DFT results

amorphous Ge38Se62 | r2SCAN+rVV10 (remark: a learned potential made the glass; its conductivities tend to be high) | Cahill-Pohl lower limit to the thermal conductivity at room temperature 0.31 W m⁻¹ K⁻¹ | Cahill-Pohl minimum thermal conductivity at high temperature 0.31 W m⁻¹ K⁻¹ | longitudinal acoustic (LA) sound velocity v_LA 2.51 km s⁻¹ | shear wave velocity 1.39 km s⁻¹
glassy ZrO2-HfO2-La2O3-SiO2 (24.6 mol% HfO2, 8.6 mol% SiO2 and 7 mol% La2O3, balance ZrO2) | r2SCAN+rVV10 (remark: a learned potential made the glass) | Cahill-Pohl lower limit to the thermal conductivity at room temperature 0.97 W m⁻¹ K⁻¹ | Cahill-Pohl minimum thermal conductivity at high temperature 1.1 W m⁻¹ K⁻¹ | longitudinal acoustic (LA) sound velocity v_LA 5.37 km s⁻¹ | shear wave velocity 2.80 km s⁻¹